Computed values

Within r2SCAN+rVV10, W3Ag2Ni (P4/mmm) is found to have a density of states within about 0.2 eV of the Fermi level of 0.768 states/eV per atom.
YNiIn (P63/mmc) was studied in MS0, where its calculated band gap equals 0.00 eV.
Within mTASK, SrPb2Te3 (P-3m1) is found to have a hole mass (harmonic mean over directions) of 0.283 m_e.
HfCu4Cd (F-43m) was studied in MACE-MPA-0 (machine-learned potential), where its formation energy equals -0.12 eV/atom.
C5H13Cl3N2Zn (P21) (at 2 GPa) was studied in DD-PBE0, where its calculated band gap equals 8.66 eV.
Within PBEsol, Mn3FePb2F12 (C2) is found to have a largest spin moment on one atom of 4.336 μB.
CmS2 (P21/m) (-1.6% uniaxial strain along [001]) was studied in PBEsol+D4, where its largest spin moment on one atom equals 6.484 μB, its energy relative to the unstrained cell equals 2.290 meV/atom and its uniaxial stress, positive in tension equals -2.481 GPa.
Ga4NPAs2 (P-4m2) was studied in HSE06, where its calculated smallest direct gap equals 0.749 eV.
CaIrP (Pmc21) was studied in r2SCAN, where its density of states within about 0.4 eV of the Fermi level equals 0.534 states/eV per atom.
Within HSE06, Zr4FeNiBi2 (Pm) is found to have a volume of 20.7 Å³/atom.
InSbH6 (Fm-3m) was studied in r2SCAN, where its formation energy equals 0.38 eV/atom.
Within TPSS, Sr2Mo3O8 (C2/m) is found to have a calculated band gap of 0.00 eV.